Computed values

crystal  case  functional  remark  result
amorphous Si₃N₄ terminated with 4.3 F and 4.3 NH per nm²  surface N atom (bonded to H and 3 Si; donating an H bond to O; 1.3 Å below the adsorbate-free surface's top heavy atom) beside reacted acetic acid (split into C2H3O2 (on Si) and H (on N)), adsorbate coverage of 0.86 per nm²  r2SCAN+rVV10  one small patch, and a learned potential made the glass; the surface is metastable, as it has a lower form; other products may be lower  bond length N-H 1.06 Å; shortest bond length N-Si 1.83 Å; longest bond length N-Si 1.88 Å; hydrogen-bond length from H to its acceptor (donated to O) 1.68 Å
Ru(0001), with a full layer of H in fcc hollows  N atom (bonded to H, C and Si; one of 2 alike) of intact adsorbed SiH2(NHtBu)2, coverage 0.63 per nm²  r2SCAN+rVV10  at best metastable, as a reacted form is lower  bond length N-H 1.01 Å; bond length N-C 1.48 Å; bond length N-Si 1.72 Å; height above the adsorbate-free surface's top heavy atom 3.4 Å
Si(100)-(2×1) with one NH₂ and one H coadsorbed on each dimer in a non-alternating arrangement along the row  surface N atom (bonded to 2 H, and to C of the adsorbate; 0.8 Å above the adsorbate-free surface's top heavy atom; one of 2 alike) beside reacted hexafluorobutadiene (turned into C4H4F6N2 (with H4N2 from the slab, on Si)), adsorbate coverage of 0.85 per nm²  r2SCAN+rVV10  other products may be lower  bond length N-H 1.01 Å; bond length N-C (to the adsorbate) 1.40 Å
AlN(101̄0) surface with every topmost Al capped by one NH₂ and every topmost N by one H  surface N atom (bonded to 2 H and Al, and to Sn of the adsorbate; donating an H bond to N; level with the adsorbate-free surface's top heavy atom) beside the adsorbed product of the step N-H* + Sn(NMe2)4 → N-Sn(NMe2)3* + HNMe2, adsorbate coverage of 1.08 per nm²  r2SCAN+rVV10  the product may have lower forms  bond length N-H 1.02 Å; bond length N-Al 1.87 Å; bond length N-Sn (to the adsorbate) 2.42 Å; hydrogen-bond length from H to its acceptor (donated to N) 2.22 Å